First-principles data

cubic BaF₂ (Fm-3m) was studied in B3LYP, where its energy of formation equals -4.2 eV/atom. In the lab, it shows a formation enthalpy of -1207.1 kJ/mol, or -4.1703 eV/atom (298 K).